DFT results

r2SCAN run on amorphous In-Ga oxide (In:Ga = 2:1), O atom (bonded to 2 In and 2 Ga; 2.84 Å from the defect) at an O vacancy holding two H (charge 0; as two H on metals; the missing O was bonded to 2 In and 2 Ga; nearest metals In at 1.9 Å, Ga at 2.1 Å, In at 2.1 Å, Ga at 2.9 Å and Ga at 3.4 Å) (remark: not checked against measurements; a learned potential made the glass; includes a lasting rearrangement of the glass; with the core hole its sign may differ) finished: O 1s binding energy shift in the initial-state approximation, relative to the O mean in the pristine film = 0.46 eV, O 1s binding energy shift without final-state effects, relative to the same atom in the absence of the defect = -0.31 eV
r2SCAN run on amorphous 4:1:1 indium-gallium-zinc oxide, O atom (of a hydroxyl; neighbours In at 2.25 Å (which has 6 O), In at 2.36 Å (6 O), In at 2.37 Å (4 O); H at 0.999 Å; 1.0 Å from the defect) at interstitial H (charge -1; as a hydroxyl; nearest metals In at 2.6 Å, In at 2.6 Å, In at 2.7 Å, Ga at 3.1 Å and In at 3.1 Å) (remark: not checked against measurements; a learned potential made the glass; metals trap two of the electrons, and in HSE06 such forms are almost never as stable as charge +1; includes a lasting rearrangement of the glass; without the cell's charged background, about 0.2 eV higher per unit of positive charge; with the core hole its sign may differ) finished: O 1s binding energy shift in the initial-state approximation, relative to the O mean in the pristine film = 0.96 eV, O 1s binding energy shift without final-state effects, relative to the same atom in the absence of the defect = 1.48 eV
r2SCAN run on a-In-Ga-O (cation ratio In:Ga = 1:2), O atom (bonded to 1 In and 2 Ga; 1.80 Å from the defect) at interstitial H (charge +1; as a hydroxyl; nearest metals Ga at 2.6 Å, Ga at 2.6 Å, Ga at 2.7 Å, Ga at 3.1 Å and In at 3.3 Å) (remark: not checked against measurements; a learned potential made the glass; includes a lasting rearrangement of the glass; without the cell's charged background, about 0.2 eV higher per unit of positive charge; with the core hole its sign may differ) finished: O 1s binding energy shift in the initial-state approximation, relative to the O mean in the pristine film = 0.23 eV, O 1s binding energy shift without final-state effects, relative to the same atom in the absence of the defect = 0.53 eV
r2SCAN run on a-In-Zn-O (cation ratio In:Zn = 1:5), O atom (of a hydroxyl; neighbours Zn at 1.97 Å (which has 4 O), Zn at 2.13 Å (4 O), In at 2.30 Å (5 O); H at 1.006 Å; 1.01 Å from the defect) at interstitial H (charge -1; as a hydroxyl; nearest metals Zn at 2.3 Å, Zn at 2.3 Å, Zn at 2.5 Å, Zn at 2.5 Å and In at 2.6 Å) (remark: not checked against measurements; a learned potential made the glass; it may ionize in a larger cell; metals trap two of the electrons, and in HSE06 such forms are almost never as stable as charge +1; without the cell's charged background, about 0.2 eV higher per unit of positive charge; with the core hole its sign may differ) finished: O 1s binding energy shift in the initial-state approximation, relative to the O mean in the pristine film = 0.85 eV, O 1s binding energy shift without final-state effects, relative to the same atom in the absence of the defect = 1.12 eV
r2SCAN run on a-In-Zn-O (cation ratio In:Zn = 5:1), O atom (bonded to 2 In and 2 Zn; 3.53 Å from the defect) at an O vacancy holding one H (charge +1; as H on metal; the missing O was bonded to 4 In; nearest metals In at 2.0 Å, In at 2.3 Å, In at 2.5 Å, In at 2.9 Å and Zn at 3.4 Å) (remark: not checked against measurements; a learned potential made the glass; without the cell's charged background, about 0.2 eV higher per unit of positive charge; with the core hole its sign may differ) finished: O 1s binding energy shift in the initial-state approximation, relative to the O mean in the pristine film = -0.24 eV, O 1s binding energy shift without final-state effects, relative to the same atom in the absence of the defect = -0.12 eV
r2SCAN run on amorphous In-Ga oxide (In:Ga = 1:5), O atom (bonded to 3 Ga; 2.36 Å from the defect) at an O vacancy (charge 0; the missing O was bonded to 4 Ga; nearest metals Ga at 1.5 Å, Ga at 2.0 Å, Ga at 2.3 Å, Ga at 2.4 Å and Ga at 3.3 Å) (remark: not checked against measurements; a learned potential made the glass; with the core hole its sign may differ) finished: O 1s binding energy shift in the initial-state approximation, relative to the O mean in the pristine film = 0.30 eV, O 1s binding energy shift without final-state effects, relative to the same atom in the absence of the defect = 0.44 eV
r2SCAN run on amorphous In-Ga-Zn oxide (In:Ga:Zn = 1:2:1), O atom (bonded to 2 In and 1 Zn; 3.40 Å from the defect) at an O vacancy (charge +2; the missing O was bonded to 2 In and 1 Ga; nearest metals Ga at 2.4 Å, In at 2.4 Å, In at 2.4 Å, Zn at 3.0 Å and In at 3.6 Å) (remark: not checked against measurements; a learned potential made the glass; without the cell's charged background, about 0.2 eV higher per unit of positive charge; with the core hole its sign may differ) finished: O 1s binding energy shift in the initial-state approximation, relative to the O mean in the pristine film = -0.13 eV, O 1s binding energy shift without final-state effects, relative to the same atom in the absence of the defect = 0.46 eV
r2SCAN run on amorphous 2:3:1 indium-gallium-zinc oxide, O atom (bonded to 2 In and 1 Ga; 2.99 Å from the defect) at interstitial H (charge +1; as a hydroxyl; nearest metals Ga at 2.4 Å, In at 2.5 Å, Ga at 2.5 Å, Ga at 2.8 Å and Ga at 3.0 Å) (remark: not checked against measurements; a learned potential made the glass; includes a lasting rearrangement of the glass; without the cell's charged background, about 0.2 eV higher per unit of positive charge; with the core hole its sign may differ) finished: O 1s binding energy shift in the initial-state approximation, relative to the O mean in the pristine film = 0.13 eV, O 1s binding energy shift without final-state effects, relative to the same atom in the absence of the defect = -0.02 eV
r2SCAN run on amorphous 3:1:2 indium-gallium-zinc oxide, O atom (bonded to 1 In and 2 Ga; 3.21 Å from the defect) at an O vacancy (charge 0; the missing O was bonded to 1 In and 2 Zn; nearest metals Zn at 1.7 Å, Zn at 1.8 Å, In at 1.8 Å, In at 3.2 Å and Ga at 3.5 Å) (remark: not checked against measurements; a learned potential made the glass; with the core hole its sign may differ) finished: O 1s binding energy shift in the initial-state approximation, relative to the O mean in the pristine film = 0.76 eV, O 1s binding energy shift without final-state effects, relative to the same atom in the absence of the defect = 0.02 eV
r2SCAN run on amorphous In-Zn oxide (In:Zn = 1:2), O atom (bonded to 2 In and 2 Zn; 4.00 Å from the defect) at interstitial H (charge -1; as a hydroxyl; nearest metals Zn at 2.3 Å, Zn at 2.5 Å, In at 2.6 Å, In at 2.6 Å and In at 2.8 Å) (remark: not checked against measurements; a learned potential made the glass; it may ionize in a larger cell; metals trap two of the electrons, and in HSE06 such forms are almost never as stable as charge +1; includes a lasting rearrangement of the glass; without the cell's charged background, about 0.2 eV higher per unit of positive charge; with the core hole its sign may differ) finished: O 1s binding energy shift in the initial-state approximation, relative to the O mean in the pristine film = 0.11 eV, O 1s binding energy shift without final-state effects, relative to the same atom in the absence of the defect = 0.27 eV
r2SCAN run on a-Ga-Zn-O (cation ratio Ga:Zn = 1:1), O atom (bonded to 2 Ga and 2 Zn; 3.72 Å from the defect) at interstitial H (charge +1; as a hydroxyl; nearest metals Ga at 2.4 Å, Zn at 2.4 Å, Ga at 3.0 Å, Zn at 3.1 Å and Zn at 3.5 Å) (remark: not checked against measurements; a learned potential made the glass; without the cell's charged background, about 0.2 eV higher per unit of positive charge; with the core hole its sign may differ) finished: O 1s binding energy shift in the initial-state approximation, relative to the O mean in the pristine film = 0.60 eV, O 1s binding energy shift without final-state effects, relative to the same atom in the absence of the defect = -0.03 eV
r2SCAN run on a-Ga-Zn-O (cation ratio Ga:Zn = 1:2), O atom (bonded to 1 Ga and 3 Zn; 3.35 Å from the defect) at interstitial H (charge -1; as a hydroxyl; nearest metals Zn at 2.3 Å, Zn at 2.4 Å, Zn at 2.6 Å, Zn at 2.7 Å and Ga at 3.0 Å) (remark: not checked against measurements; a learned potential made the glass; metals trap two of the electrons, and in HSE06 such forms are almost never as stable as charge +1; includes a lasting rearrangement of the glass; without the cell's charged background, about 0.2 eV higher per unit of positive charge; with the core hole its sign may differ) finished: O 1s binding energy shift in the initial-state approximation, relative to the O mean in the pristine film = -0.33 eV, O 1s binding energy shift without final-state effects, relative to the same atom in the absence of the defect = -0.31 eV
r2SCAN run on a-Ga-Zn-O (cation ratio Ga:Zn = 2:1), O atom (bonded to 2 Ga and 1 Zn; 3.15 Å from the defect) at interstitial H (charge -1; as H on metal; nearest metals Ga at 1.6 Å, Zn at 1.8 Å, Zn at 3.0 Å, Ga at 3.4 Å and Ga at 3.4 Å) (remark: not checked against measurements; a learned potential made the glass; usually not the lowest form at this charge; without the cell's charged background, about 0.2 eV higher per unit of positive charge; with the core hole its sign may differ) finished: O 1s binding energy shift in the initial-state approximation, relative to the O mean in the pristine film = -0.08 eV, O 1s binding energy shift without final-state effects, relative to the same atom in the absence of the defect = -0.03 eV
r2SCAN run on amorphous In-Ga-Zn oxide (In:Ga:Zn = 3:2:1), O atom (bonded to 3 In and 1 Zn; 3.07 Å from the defect) at an O vacancy (charge 0; the missing O was bonded to 2 In and 1 Ga; nearest metals In at 1.5 Å, In at 1.8 Å, Ga at 2.2 Å, In at 3.6 Å and Ga at 3.7 Å) (remark: not checked against measurements; a learned potential made the glass; the structure isn't a minimum in HSE06; with the core hole its sign may differ) finished: O 1s binding energy shift in the initial-state approximation, relative to the O mean in the pristine film = -0.15 eV, O 1s binding energy shift without final-state effects, relative to the same atom in the absence of the defect = 0.27 eV
r2SCAN run on a-InGaZnO4 model prepared by cooling at 3 K/ps, O atom (bonded to 2 In, 1 Ga and 1 Zn; 3.12 Å from the defect) at an O vacancy (charge +2; the missing O was bonded to 2 Ga and 2 Zn; nearest metals Ga at 2.1 Å, Zn at 2.2 Å, Zn at 2.3 Å, Ga at 2.4 Å and In at 3.4 Å) (remark: not checked against measurements; a learned potential made the glass; without the cell's charged background, about 0.2 eV higher per unit of positive charge; with the core hole its sign may differ) finished: O 1s binding energy shift in the initial-state approximation, relative to the O mean in the pristine film = 0.63 eV, O 1s binding energy shift without final-state effects, relative to the same atom in the absence of the defect = 0.32 eV